* wurtzite Al0.75Sc0.25N with B on 8.33% of the cation sites, (0001) film at -2% biaxial strain, one quasi-random Al32Sc12B4N48 cell: r2SCAN+rVV10 (remark: not checked against measurements) static dielectric constant perpendicular to c at fixed strain 9.75, clamped static relative permittivity along the c axis 11.34
* wurtzite-structure AlN alloyed with Sc at 16.7% cation-site occupancy, Sc atoms filling entire columns along c, σ = 0, Al40Sc8N48 supercell: r2SCAN+rVV10 static dielectric constant perpendicular to c at fixed strain 8.68, clamped static relative permittivity along the c axis 10.99
* wurtzite Al0.75Sc0.25N with 4.17% Gd on the cation sublattice, relaxed lattice parameters and positions (zero stress), one Al34Sc12Gd2N48 SQS, no configurational averaging: DFT (LDA) static dielectric constant perpendicular to c at fixed strain 9.83, clamped static relative permittivity along the c axis 13.12
* wz-AlN with B on 16.7% of all cation sites, ordered into alternate cation layers along c, σ = 0, Al40B8N48 supercell: r2SCAN+rVV10 static dielectric constant perpendicular to c at fixed strain 8.98, clamped static relative permittivity along the c axis 9.55
* wurtzite Al0.67Sc0.33N with 16.7% B on the cation sublattice, (0001)-oriented film at -1% biaxial strain, single Al24Sc16B8N48 special quasirandom structure: DFT-PBEsol (remark: not checked against measurements) static dielectric constant perpendicular to c at fixed strain 11.77, clamped static relative permittivity along the c axis 17.20
* AlN (wurtzite), Zn content 8.33% and Si content 8.33% of cation sites, (0001)-oriented film at -2% biaxial strain, single Al40Zn4Si4N48 special quasirandom structure: DFT-PBEsol (remark: not checked against measurements) static dielectric constant perpendicular to c at fixed strain 8.35, clamped static relative permittivity along the c axis 9.84
* wurtzite AlN with 25% Nd on the cation sublattice, relaxed lattice parameters and positions (zero stress), one Al36Nd12N48 SQS, no configurational averaging: DFT-PBEsol static dielectric constant perpendicular to c at fixed strain 12.06, clamped static relative permittivity along the c axis 14.38
* wurtzite AlN with 33.3% La on the cation sublattice, (0001)-oriented film at +3% biaxial strain, single Al32La16N48 special quasirandom structure: r2SCAN+rVV10 (remark: not checked against measurements) static dielectric constant perpendicular to c at fixed strain 17.82, clamped static relative permittivity along the c axis 18.95
* hexagonal wurtzite ZnO having Na on 4.17% of its cation sites and compensating vacancies on 2.08% of its O sites, relaxed lattice parameters and positions (zero stress), one Zn46Na2O47 SQS, no configurational averaging: r2SCAN+rVV10 (remark: not checked against measurements) static dielectric constant perpendicular to c at fixed strain 8.59, clamped static relative permittivity along the c axis 9.53
* wurtzite Al0.75Sc0.25N with 2.08% In on the cation sublattice, relaxed lattice parameters and positions (zero stress), one Al35Sc12InN48 SQS, no configurational averaging: DFT-PBEsol static dielectric constant perpendicular to c at fixed strain 9.67, clamped static relative permittivity along the c axis 12.75
* AlN (wurtzite), Ca content 8.33% and Ge content 8.33% of cation sites, relaxed lattice parameters and positions (zero stress), one Al40Ca4Ge4N48 SQS, no configurational averaging: DFT-HSE06 static dielectric constant perpendicular to c at fixed strain 8.32, clamped static relative permittivity along the c axis 9.81
* Be/O co-substituted wurtzite Al0.67Sc0.33N (2.08% of cation sites Be, 2.08% of anion sites O), relaxed lattice parameters and positions (zero stress), one Al31Sc16BeN47O SQS, no configurational averaging: DFT-HSE06 static dielectric constant perpendicular to c at fixed strain 9.19, clamped static relative permittivity along the c axis 12.94
* wurtzite Ga0.75Sc0.25N with 12.5% B on the cation sublattice, relaxed lattice parameters and positions (zero stress), one Ga30Sc12B6N48 SQS, no configurational averaging: DFT-HSE06 (remark: not checked against measurements) static dielectric constant perpendicular to c at fixed strain 11.46, clamped static relative permittivity along the c axis 13.75
* wz-AlN with In on 8.33% of all cation sites, ordered into alternate cation layers along c, σ = 0, Al44In4N48 supercell: r2SCAN+rVV10 static dielectric constant perpendicular to c at fixed strain 8.08, clamped static relative permittivity along the c axis 9.43
* wurtzite Ga0.75Sc0.25N with 8.33% Lu on the cation sublattice, relaxed lattice parameters and positions (zero stress), one Ga32Sc12Lu4N48 SQS, no configurational averaging: DFT-PBEsol (remark: not checked against measurements) static dielectric constant perpendicular to c at fixed strain 11.24, clamped static relative permittivity along the c axis 14.26
* wurtzite ZnO with 33.3% Mg on the cation sublattice, relaxed lattice parameters and positions (zero stress), one Zn32Mg16O48 SQS, no configurational averaging: DFT-HSE06 (remark: not checked against measurements) static dielectric constant perpendicular to c at fixed strain 7.05, clamped static relative permittivity along the c axis 8.06
* wurtzite AlN with Mg on 8.33% of the cation sites and Zr on 8.33% of the cation sites, (0001) film at -2% biaxial strain, one quasi-random Al40Mg4Zr4N48 cell: DFT-r2SCAN (remark: not checked against measurements) static dielectric constant perpendicular to c at fixed strain 8.39, clamped static relative permittivity along the c axis 10.58
* GaN (wurtzite), Mg content 8.33% and Zr content 8.33% of cation sites, (0001)-oriented film at -2% biaxial strain, single Ga40Mg4Zr4N48 special quasirandom structure: DFT-r2SCAN (remark: not checked against measurements) static dielectric constant perpendicular to c at fixed strain 9.78, clamped static relative permittivity along the c axis 11.79
* wurtzite AlN with Gd on 33.3% of the cation sites, stress-free, one quasi-random Al32Gd16N48 cell: DFT-HSE06 static dielectric constant perpendicular to c at fixed strain 10.58, clamped static relative permittivity along the c axis 13.84
* wurtzite GaN with 50% In on the cation sublattice, relaxed lattice parameters and positions (zero stress), one Ga24In24N48 SQS, no configurational averaging: DFT-PBEsol (remark: not checked against measurements; the gap is narrow, which makes responses unsure) static dielectric constant perpendicular to c at fixed strain 12.54, clamped static relative permittivity along the c axis 13.86
* AlN (wurtzite), Ca content 8.33% and Zr content 8.33% of cation sites, (0001)-oriented film at +2% biaxial strain, single Al40Ca4Zr4N48 special quasirandom structure: DFT-PBEsol (remark: not checked against measurements) static dielectric constant perpendicular to c at fixed strain 9.92, clamped static relative permittivity along the c axis 12.97
* wurtzite AlN, (0001) film at -1% biaxial strain: DFT (LDA) (remark: not checked against measurements) static dielectric constant perpendicular to c at fixed strain 7.90, clamped static relative permittivity along the c axis 9.34
* wurtzite Al0.75Sc0.25N with 8.33% B on the cation sublattice, relaxed lattice parameters and positions (zero stress), one Al32Sc12B4N48 SQS, no configurational averaging: DFT-PBEsol static dielectric constant perpendicular to c at fixed strain 10.40, clamped static relative permittivity along the c axis 13.02
* wurtzite Al0.67Sc0.33N with 8.33% Y on the cation sublattice, (0001)-oriented film at +2% biaxial strain, single Al28Sc16Y4N48 special quasirandom structure: r2SCAN+rVV10 (remark: not checked against measurements) static dielectric constant perpendicular to c at fixed strain 10.36, clamped static relative permittivity along the c axis 16.05